First-principles data

## monoclinic Cu2HgSnSSe3 (space group Cm), As-on-Se substitution (site 1 of 2), site fraction 1/12
DFT (PBEsol) results
computed electronic gap between occupied and empty levels: 0.000 eV

## ilmenite CdSnO3 (space group R-3), Rh-on-Cd substitution, site fraction 1/8
HSE06 hybrid DFT results
computed electronic gap between occupied and empty levels: 0.000 eV

## Sn2Se3Te (space group Pm), Sb substituting for Sn (next to 5 Se and 1 Te), 1 in 8
HSE06+D3(BJ) results
computed electronic gap between occupied and empty levels: 0.000 eV

## B-Nb2O5 (space group C2/c), Y substituting for Nb, 8.33% Y
HSE06 hybrid DFT results
computed electronic gap between occupied and empty levels: 2.082 eV
total spin magnetic moment of the cell: 2 Bohr magnetons
largest on-site spin moment: 0.697 Bohr magnetons

## rhombohedral MgPtO3 (space group R3c), Cu-on-Mg substitution, site fraction 1/8
HSE06 hybrid DFT results
computed electronic gap between occupied and empty levels: 2.341 eV
total spin magnetic moment of the cell: 1 Bohr magnetons
largest on-site spin moment: 0.792 Bohr magnetons

## trigonal Mg3Nb6O11 (space group P-3m1), Lu-on-Mg substitution (6-fold site), site fraction 1/6
vdW-DF-cx results
computed electronic gap between occupied and empty levels: 0.000 eV

## Hf3Ti3TeS5Se6 (space group P31m), close pair
HSE06+D3(BJ) results
computed electronic gap between occupied and empty levels: 0.046 eV

## triclinic In2Ga2P3Sb (space group P1)
r2SCAN+D3(BJ)-ATM results
computed electronic gap between occupied and empty levels: 0.192 eV